Simulation summary

According to HSE06 (relaxed in HSE06), a substitutional H on an O site in amorphous indium gallium oxide (In/Ga = 1/1) (mean over sites, Fermi level at the conduction band minimum, against ½O<sub>2</sub> and ½H<sub>2</sub>) (remark: a learned potential made the glass; not checked against measurements; some of its traps are shallow in r2SCAN, and may ionise in a larger cell) has a formation energy of the defect in the -1 charge state of 4.71 eV.
According to rev-vdW-DF2//r2SCAN+rVV10, the reaction Hf(Me2amd)* + H(Me2amd)(g) → Hf(Me2amd)2* + H* (on O) (Me2amd = N,N'-dimethylacetamidinate) at a top Hf atom (originally bonded to 5 O) on pristine amorphous HfO<sub>2</sub> surface (1.19 nm² supercell) (remark: not checked against measurements; a state may be metastable; one patch of a glass that a learned potential made) has a reaction energy of the ligand's uptake of -0.23 eV.